Calculations on the Ag(111) surface carrying 6.9 adsorbed bromine atoms per nm², with no termination before adsorption (lateral cell area of 0.86 nm²) with r2SCAN+rVV10 (remark: a rebuilt layer, which a real surface needn't reach; from a provisional projection) yield a mean ICOHP of the intact back bonds to Ag before the modification (lifted surface Ag bonded to 2 Br of the added atoms) of -0.67 eV and a mean ICOHP of the intact back bonds to Ag after the modification (lifted surface Ag bonded to 2 Br of the added atoms) of -0.27 eV.